Simulation summary

orthorhombic NiZnSi (space group Imma)
functional: SOGGA
remark: doubtful: it includes the strain energy of another functional's geometry
formation energy: -0.2 eV/atom

rhombohedral Ba2BiNbO6 (space group R-3)
functional: DFT-PBEsol
formation energy: -2.6 eV/atom

hexagonal CaMg6Y (space group P-6m2)
functional: r2SCAN-L
formation energy: -0.1 eV/atom

trigonal In4NSb3 (space group P3m1)
functional: DFT-PBEsol
formation energy: 0.2 eV/atom